DFT results

| Formula | Symmetry | System | Method | Remark | Result |
|---|---|---|---|---|---|
| 4H-SiC | - | Va_C, 4H polytype, 0 charge state, C site with 4 Si neighbors at 1.89 Å | r2SCAN | such values missed their lab check; the frozen core may make Si's shifts 10 to 20% too large | initial-state Si 2p binding-energy shift from the perfect crystal (one atom 1.8 Å from the defect's centre, the lower in value of 2 sorts there) 0.12 eV; initial-state Si 2p binding-energy shift from the perfect crystal (one atom 1.8 Å from the defect's centre, the higher in value of 2 sorts there) 0.18 eV; initial-state Si 2p binding-energy shift from the perfect crystal (mean over 2 atoms 1.9 Å from the defect's centre) 0.17 eV; initial-state Si 2p binding-energy shift from the perfect crystal (mean over 2 atoms 4.7 Å from the defect's centre) 0.20 eV |
| alpha-quartz SiO2 | P3221 | vacancy of Si, charge 0 | r2SCAN | such values missed their lab check; the frozen core may make Si's shifts 10 to 20% too large | initial-state Si 2p binding-energy shift from the perfect crystal (one atom 2.4 Å from the defect's centre, the lower in value of 2 sorts there) 0.49 eV; initial-state Si 2p binding-energy shift from the perfect crystal (one atom 2.4 Å from the defect's centre, the higher in value of 2 sorts there) 0.55 eV; initial-state Si 2p binding-energy shift from the perfect crystal (mean over 2 atoms 3.5 Å from the defect's centre) 0.26 eV; initial-state Si 2p binding-energy shift from the perfect crystal (one atom 4.7 Å from the defect's centre) 0.47 eV; initial-state Si 2p binding-energy shift from the perfect crystal (one atom 5.0 Å from the defect's centre) 0.48 eV |
| Si-I | - | As_Si-Va_Si associate, in the q = +1 charge state | r2SCAN | such values missed their lab check; one k-point can split like atoms by about 0.3 eV; the frozen core may make Si's shifts 10 to 20% too large | initial-state Si 2p binding-energy shift from the perfect crystal (mean over 3 atoms 2.9 Å from the defect's centre) 0.74 eV; initial-state Si 2p binding-energy shift from the perfect crystal (mean over 3 atoms 3.0 Å from the defect's centre) 0.44 eV; initial-state Si 2p binding-energy shift from the perfect crystal (mean over 6 atoms 3.9 Å from the defect's centre) 0.36 eV; initial-state Si 2p binding-energy shift from the perfect crystal (mean over 3 atoms 4.0 Å from the defect's centre) 0.20 eV |
| β-Si3N4 | P63/m | C on Si's site next to interstitial H, charge +1 | r2SCAN | such values missed their lab check | initial-state Si 2p binding-energy shift from the perfect crystal (one atom 2.8 Å from the defect's centre) 0.14 eV; initial-state Si 2p binding-energy shift from the perfect crystal (one atom 2.9 Å from the defect's centre) 0.12 eV; initial-state Si 2p binding-energy shift from the perfect crystal (one atom 3.0 Å from the defect's centre) 0.80 eV; initial-state N 1s binding-energy shift from the perfect crystal (one atom 3.1 Å from the defect's centre) 0.37 eV; initial-state Si 2p binding-energy shift from the perfect crystal (one atom 3.1 Å from the defect's centre) 0.72 eV; initial-state N 1s binding-energy shift from the perfect crystal (one atom 3.2 Å from the defect's centre) 0.43 eV |